Mo2SSeTe2 (#12), nanosheet, 2 layers | HSE06+D3 | ⟨dNN⟩: 2.515 Å | thickness t measured between outermost atomic centres: 10.06 Å | average layer-to-layer distance: 6.510 Å
monoclinic yttrium niobate, As_Nb, 1 in 4 | HSE06 | substitution energy: 4.97 eV
CuPd2V (#65) | LDA (VWN) | D(E) averaged from about 0.4 eV below to about 0.4 eV above EF: 0.877 states/eV per atom
PtFeTi2Sb2 (#122) | HSE06 | a-axis lattice constant: 6.022 Å | c: 11.89 Å | D_calc: 9.091 g cm⁻³ | ⟨dNN⟩: 2.558 Å | shortest nearest-neighbor distance: 2.536 Å
MgAg2Ga5 (Pbam), neutral Ga vacancy (next to 4 Ag, 6 Ga and 2 Mg), 32-atom cell | r2SCAN | D(E) averaged from about 0.4 eV below to about 0.4 eV above EF: 0.305 states/eV per atom
Ti2Ta4Nb (P-1), neutral Ta-on-Ti antisite, 35-atom cell, from the pure elements | rev-vdW-DF2 (remark: doubtful: it includes the strain energy of another functional's geometry) | E_form: -0.01 eV
1T-zirconium ditelluride, Pt_Zr, 1 in 9 | rVV10 (remark: doubtful) | D(E) averaged from about 0.4 eV below to about 0.4 eV above EF: 0.348 states/eV per atom
Ni3Pt2Co (#164) | HSE06 (remark: doubtful: the run may have ended in a false, metastable or unconverged electronic or spin state) | magnetic moment: 0.82 μ_B/atom
beryllium oxide (#136), Pt_Be, 6.25% Pt | PBEsol | a-axis lattice constant: 4.734 Å | c: 2.723 Å | ⟨dNN⟩ (dopant site, 4-fold coordination): 2.060 Å | relative change in mean atomic volume: 6.873 %
HfBa2O4 (#139), vanadium substituting for hafnium, 1 in 5 | PBEsol (remark: doubtful) | total spin magnetic moment of the cell: 0.999 Bohr magnetons
Pb2CaSrTe4 (#10), Pb_i^0, 32-atom cell | r2SCAN | largest displacement of a host atom: 1.441 Å
In4GaAlN3As3 (Cm) | PET-OMAD-S (machine-learned potential) | formation enthalpy: -0.06 eV atom⁻¹
Rh2MgSrGe2 (#99) | r2SCAN+D3(BJ)-ATM | D(E) averaged from about 0.4 eV below to about 0.4 eV above EF: 0.376 states/eV per atom
La4HF3Cl8 (#44) | PBEsol+D3(BJ) (remark: doubtful: it includes the strain energy of another functional's geometry) | formation enthalpy: -2.91 eV atom⁻¹
KPO2H2 (C2/c), neutral H vacancy, 24-atom cell | LDA (remark: doubtful: the result may have an error that comes from the set-up or the analysis) | maximum local spin moment: 0.196 Bohr magnetons
AlHf2N MAX phase (#194), Al_Hf^0, 32-atom cell, from the pure elements | r2SCAN+SOC (remark: doubtful: it includes the strain energy of another functional's geometry) | E_form: 2.24 eV
CrMgRbF6(11-20) surface (#149), 7.8 Å film | r2SCAN+rVV10 (remark: doubtful: it includes the strain energy of another functional's geometry) | surface energy: 0.80 J m-2
RuCu3Al4 (P4/mmm), neutral Cu-on-Ru antisite, 32-atom cell, from the pure elements | PBEsol | E_form: 0.93 eV
RhTi (#63) | PBEsol | D(E) averaged from about 0.2 eV below to about 0.2 eV above EF: 0.639 states/eV per atom
ZnCd6MgSe8 (#119), v_Se^0 (next to 3 Cd and 1 Mg), 32-atom cell, from the pure elements | r2SCAN | E_form: 3.19 eV
TlHClBr (#8) | PET-OMAD-S (machine-learned potential) | lowest optical phonon frequency at Γ (imaginary shown as negative): 60.69 cm⁻¹
Zn4Mg6Sr (#187), v_Mg^0 (11-fold site), 33-atom cell, from the pure elements | PBEsol | E_form: 1.31 eV
NbLiTe2 (#194), Nb_Te^0, 32-atom cell | PBEsol (remark: doubtful: the moment doesn't fit the electron count, so bands are partly filled on this k-mesh) | total spin magnetic moment of the cell: 0.894 Bohr magnetons | maximum local spin moment: 0.399 Bohr magnetons
PtPu2(001) surface (#62), 4.6 Å film | PBEsol+SOC | D(E) averaged from about 0.2 eV below to about 0.2 eV above EF: 4.912 states/eV per atom | maximum local spin moment: 4.974 Bohr magnetons | maximum absolute site-resolved orbital moment m_orb: 2.709 Bohr magnetons
PdRhBaSb2, (100) thin film, about 9 Å thick (on the ordered crystal's own axes), with Ir for the outermost Rh | PBEsol | D(E) averaged from about 0.2 eV below to about 0.2 eV above EF: 0.686 states/eV per atom
PbN3Br (#11) | TM | average electron effective mass: 1.07 mₑ
SnGe (#8), As_Ge (next to 2 Ge and 2 Sn), 1 in 18 | r2SCAN+SOC | D(E) averaged from about 0.4 eV below to about 0.4 eV above EF: 0.123 states/eV per atom
Al6Ga4TiHf (#121) | PET-OMAD-S (machine-learned potential) (remark: doubtful: the cell and its end members may not have kept one structure) | HfGa2Al3–TiGa2Al3 mixing energy (P-4m2 endmembers as reference): 5.945 meV per atom
Al3Ru6Nb2Ti (#12), Cd_Al (site 2 of 2), 1 in 6 | HSE06 | D(E) averaged from about 0.4 eV below to about 0.4 eV above EF: 0.439 states/eV per atom
disodium cyanamide(010) surface (#12), 4.9 Å film | r2SCAN | VBM depth below vacuum: 4.54 eV
TiSrN2(100) surface (#129), 17.3 Å film | HSE12+SOC | VBM depth below vacuum: 4.14 eV
Sn2Au3Mg8(010) surface (#65), 20.5 Å film | r2SCAN | ⟨dNN⟩: 2.800 Å | film thickness t from the outermost nuclear positions: 20.53 Å | shortest nearest-neighbor distance: 2.691 Å